First-principles data

compound & space group & system & method & remark & result & measured \\
\hline
LiFeSiO4 & C2221 & - & HSE06 & - & mean altermagnetic spin-splitting energy calculated with the HSE06 hybrid functional 0.038 eV & - \\
LaAu2InO4 & R3 & - & r²SCAN & - & cell volume per atom 16 Å³ per atom & - \\
CaSc2O4 & P-6 & - & r²SCAN & - & ΔE_f -3.6 eV/atom & - \\
Pt3AgO & P21/c & - & r²SCAN & the magnetic order is undecided & net magnetic moment μ 0.1 Bohr magnetons per atom & - \\
BaMoAgP3 & P-1 & - & r²SCAN & - & net magnetic moment μ 0.0 Bohr magnetons per atom & - \\
SrCuO2 & Cmcm & - & r2SCAN+U & - & cell volume per atom 14 Å³ per atom & - \\
SrScO2 & Fd-3m & - & r²SCAN & - & cell volume per atom 13 Å³ per atom & - \\
NaReSiO6 & P2/c & - & r2SCAN+rVV10 & - & density ρ 4.72 g/cm3; energy relative to the most stable decomposition products 39 meV atom⁻¹; cohesive energy per atom 5.76 eV/atom & - \\
ThFe2As2 & I4/mmm & nonmagnetic calculation & r²SCAN & - & ΔE_f -0.5 eV/atom & - \\
TaSi & P213 & - & r²SCAN & - & net magnetic moment μ 0.0 Bohr magnetons per atom & - \\
Cs2SrSnI6 & P21/c & - & r²SCAN & - & density ρ 4.38 g/cm3; energy relative to the most stable decomposition products -2 meV atom⁻¹; cohesive energy per atom 2.89 eV/atom & - \\
Na9Li4Fe3Zr3Ti5O27 & P1 & - & r²SCAN & - & bulk modulus K 104 GPa & - \\
NiSi2O5 & P-1 & - & r2SCAN+U & - & calculated minimum direct band gap 3.53 eV & - \\
MgCrF7 & Imma & - & r2SCAN+U & - & elastic shear modulus 17 GPa; Young's modulus 40 GPa & - \\
LuCoC & P42/mmc & (102) surface & PBEsol & - & work function φ 3.8 eV & - \\
(210)-oriented NbVMn4 surface & F-43m & nonmagnetic calculation & PBEsol & - & work function φ 4.3 eV & - \\
Sc4Si3 & Pmc21 & - & r²SCAN & - & density ρ 3.28 g/cm3; energy relative to the most stable decomposition products 34 meV atom⁻¹; cohesive energy per atom 5.10 eV/atom; Fermi-level density of states 0.75 per eV per atom & - \\
IrP2O5 & P1 & - & r2SCAN+rVV10 & - & cell volume per atom 12 Å³ per atom & - \\
V3CrGe4 & R3 & double counting: fixed, bands: r2scan, kelvin: 600 & r2SCAN+DMFT at 600 K with a fixed double counting & - & minimum of the magnetic-ion character at the VBM and at the CBM (DMFT, 0 if gapless or if the gap is set by a wide band) 0.00 % & - \\
Zr3Os3AlSi2 & P-62m & - & r²SCAN & - & elastic shear modulus 108 GPa; Young's modulus 277 GPa & - \\
Fe2GeS4 & P-42m & - & r2SCAN+rVV10 & - & calculated energy band gap 0.4 eV & Fe2GeS4 (Pnma): band gap 1.36 eV (direct) \\
(100)-oriented rutile tin dioxide surface & P42/mnm & - & r2SCAN+rVV10 & - & γ_surf 1.7 J m-2 & - \\
Ba5CAs2 & Pnma & - & r²SCAN & - & density ρ 5.28 g/cm3; energy relative to the most stable decomposition products 175 meV atom⁻¹; cohesive energy per atom 3.64 eV/atom & - \\
LaCr3As3 & P21/m & - & r2SCAN+rVV10 & - & cell volume per atom 20 Å³ per atom & - \\
(102)-oriented Sr2Al2SiO7 surface & P21 & - & r²SCAN & - & γ_surf 1.2 J m-2 & - \\
NaF3 & R-3m & - & r²SCAN & - & cell volume per atom 15 Å³ per atom & - \\
Ca3RhBi3 & P21/m & - & r2SCAN+rVV10 & - & density ρ 6.79 g/cm3; energy relative to the most stable decomposition products 62 meV atom⁻¹; cohesive energy per atom 3.65 eV/atom; Fermi-level density of states 0.39 per eV per atom & - \\
Co2Ni & P-3m1 & (0001) surface & r2SCAN+rVV10 & - & γ_surf 2.5 J m-2 & - \\
(001)-oriented NaHg6InSi4O4F24 surface & C2 & - & r²SCAN & may be polar & γ_surf 0.5 J m-2 & - \\
VPd3S & Cc & - & r²SCAN & - & cell volume per atom 15 Å³ per atom & - \\
Ni3TiTe5 & P21/m & - & r2SCAN+rVV10 & the magnetic order is undecided & maximum magnetic moment on an individual atom 0.22 μB; magnetization 0.02 T; absolute value of the spin polarization at E_F 24 %; lowest energy among non-FM spin configurations, referenced to FM 1 meV per magnetic atom & - \\
Mn2GaSi & Cmcm & - & r²SCAN & the magnetic order is undecided & maximum magnetic moment on an individual atom 3.22 μB; magnetization 1.20 T; absolute value of the spin polarization at E_F 44 %; lowest energy among non-FM spin configurations, referenced to FM 3 meV per magnetic atom & - \\